DFT results

Task: estimate the HSE06 result for HfRuPtSi2 (I-4m2).
Answer: density of states N(E) averaged over approximately E_F ± 0.2 eV 0.289 states/eV per atom

Task: estimate the HSE06 result for the (1 1 0) surface plane of Al₅CuNi₃Ir (P4mm, No. 99) (4.1 Å slab).
Answer: density of states N(E) averaged over approximately E_F ± 0.2 eV 0.425 states/eV per atom

Q: What does PBEsol give for the (1 0 0) surface plane of La₅Se₄S (I4/mmm, No. 139) (6.3 Å slab) (remark: doubtful)?
A: The density of states N(E) averaged over approximately E_F ± 0.2 eV is 0.559 states/eV per atom.

Q: What does HSE06 give for the (112̄0) surface plane of Pt₂YBaP₂ (P3̄m1, No. 164) (8.2 Å slab) (remark: doubtful)?
A: The density of states N(E) averaged over approximately E_F ± 0.2 eV is 0.478 states/eV per atom.

Q: What does r2SCAN give for the (101) surface of YB2C2 (I4/mcm) (8.5 Å film)?
A: The density of states N(E) averaged over approximately E_F ± 0.2 eV is 0.172 states/eV per atom.

Task: estimate the HSE03 result for the (1 0 1) surface plane of AlTa (I4₁/amd, No. 141) (10.7 Å slab).
Answer: density of states N(E) averaged over approximately E_F ± 0.2 eV 0.557 states/eV per atom

Q: What does HSE06 give for a thin (101̄1)-oriented layer of In₄AuNi₂ (roughly 7 angstroms thick, using the ordered phase's crystallographic axes)?
A: The density of states N(E) averaged over approximately E_F ± 0.2 eV is 0.408 states/eV per atom.

Task: estimate the r2SCAN+D3(BJ)-ATM result for the (0 1 0) surface plane of Sc₃P₂ (Pnma, No. 62) (7.5 Å slab).
Answer: density of states N(E) averaged over approximately E_F ± 0.2 eV 0.743 states/eV per atom

Q: What does HSE06 give for ZrYB₄ (P6/mmm, No. 191)?
A: The density of states N(E) averaged over approximately E_F ± 0.2 eV is 0.190 states/eV per atom.

Q: What does optB88-vdW give for the (0001) surface plane of AuPd₃Sb₈ (R3̄, No. 148) (3.8 Å slab)?
A: The density of states N(E) averaged over approximately E_F ± 0.2 eV is 0.400 states/eV per atom.

Task: estimate the PBEsol result for the (0 1 0) surface plane of Fe₂LaC₂ (Fddd, No. 70) (6.4 Å slab).
Answer: density of states N(E) averaged over approximately E_F ± 0.2 eV 0.714 states/eV per atom

Q: What does vdW-DF2 give for the (0 1 0) surface plane of Mn₂TaB₄ (Immm, No. 71) (6.2 Å slab)?
A: The density of states N(E) averaged over approximately E_F ± 0.2 eV is 0.509 states/eV per atom, the spin polarization ratio near the Fermi energy is -2.54 % and the highest spin magnetic moment among all atomic sites is 2.371 μB.

Q: What does vdW-DF-C09 give for the (0 0 1) surface plane of CoHfGe (Pnma, No. 62) (10.7 Å slab)?
A: The density of states N(E) averaged over approximately E_F ± 0.2 eV is 0.914 states/eV per atom.

Task: estimate the mBEEF result for a thin (010)-oriented layer of Ni₅Mg (approximately 11 Å thick).
Answer: density of states N(E) averaged over approximately E_F ± 0.2 eV 0.727 states/eV per atom, spin polarization ratio near the Fermi energy -61.68 % and highest spin magnetic moment among all atomic sites 0.892 μB

Q: What does r2SCAN give for the (112̄0) surface plane of Pt₂RhRu₃ (P3m1, No. 156) (6.8 Å slab)?
A: The density of states N(E) averaged over approximately E_F ± 0.2 eV is 1.324 states/eV per atom.

Q: What does PBEsol give for AgAuSc (I4mm, No. 107)?
A: The density of states N(E) averaged over approximately E_F ± 0.2 eV is 0.366 states/eV per atom, the mean magnitude of the group velocity on the Fermi surface is 5.462 10⁵ m/s, the VRH shear modulus G is 48.00 GPa, the aggregate Young's modulus Y (VRH) is 127.2 GPa, the second-order elastic constant C11 is 147.5 GPa and the second-order elastic constant C12 is 118.5 GPa.

Task: estimate the MS-PBEl result for the (1 0 0) surface plane of BiPd₇Te₂ (I4/mmm, No. 139) (8.7 Å slab).
Answer: density of states N(E) averaged over approximately E_F ± 0.2 eV 0.489 states/eV per atom

Task: estimate the HSE06 result for Al₂ZnTi₃ (P4/mmm, No. 123).
Answer: density of states N(E) averaged over approximately E_F ± 0.2 eV 0.581 states/eV per atom

Q: What does LDA give for the (0 1 0) surface plane of Sn₂AgNi₃Sb (Cm, No. 8) (4.1 Å slab)?
A: The density of states N(E) averaged over approximately E_F ± 0.2 eV is 0.740 states/eV per atom.

Q: What does HSE06 give for ZrHfCS (R3m, No. 160)?
A: The density of states N(E) averaged over approximately E_F ± 0.2 eV is 0.076 states/eV per atom.

Q: What does r2SCAN+SOC give for the (1 1 0) surface plane of Zn₄Pt₅Sc (P4/mmm, No. 123) (4.1 Å slab)?
A: The density of states N(E) averaged over approximately E_F ± 0.2 eV is 0.430 states/eV per atom.

Q: What does HSE12s give for MgCa₄Sr (P4/mmm, No. 123)?
A: The density of states N(E) averaged over approximately E_F ± 0.2 eV is 0.903 states/eV per atom.

Task: estimate the BLYP result for the (101̄0) surface plane of Sn₂PdCo (P3̄m1, No. 164) (3.4 Å slab).
Answer: density of states N(E) averaged over approximately E_F ± 0.2 eV 1.171 states/eV per atom, spin polarization ratio near the Fermi energy -39.38 % and highest spin magnetic moment among all atomic sites 1.013 μB

Q: What does LDA give for a (0001) film of Li (about 15 Å thick, with Mn for the outermost Li)?
A: The density of states N(E) averaged over approximately E_F ± 0.2 eV is 0.783 states/eV per atom, the spin polarization ratio near the Fermi energy is -42.48 % and the highest spin magnetic moment among all atomic sites is 3.739 μB.